| formula | case | functional | remark | s-orbital spin population in the atom's PAW sphere [electrons] | l = 1 projected spin population in the atom's PAW augmentation sphere [electrons] |
|---|---|---|---|---|---|
| a-InGaZnO$_4$ | O atom (neighbours Ga at 1.87 Å (which has 5 O), Zn at 1.92 Å (4 O), Zn at 1.96 Å (4 O); 2.66 Å from the defect) at an O vacancy holding two H (charge +1; as two H on metals; the missing O was bonded to 1 Ga and 2 Zn; nearest metals Zn at 1.7 Å, Zn at 2.6 Å, Ga at 3.5 Å, Zn at 3.5 Å and Zn at 3.5 Å) | HSE06 on r²SCAN geometries | a learned potential made the glass; this form is never the stable one in HSE06 | 0.004 | 0.058 |